{"compound": "Nb₅Pd₂", "space_group": "I4/mmm, no. 139", "method": "DFT-r2SCAN", "unit-cell edge length a [angstrom]": 3.302, "lattice parameter c [angstrom]": 22.02, "ρ [g/cc]": 9.370, "mean distance to the closest neighbouring atom [angstrom]": 2.777, "minimum interatomic distance [angstrom]": 2.722}
{"compound": "Cu₂BiInSe₄", "space_group": "I4̄2m, no. 121", "method": "DFT-r2SCAN", "unit-cell edge length a [angstrom]": 5.996, "lattice parameter c [angstrom]": 11.66}